Simulation summary

We ran vdW-DF3-opt2 on a neutral Mo vacancy (V_Mo) in Mo₆BiSe₈ (#148) (30-atom supercell, elemental reference states) (remark: doubtful: it includes the strain energy of another functional's geometry) and found that its E_form is 2.11 eV.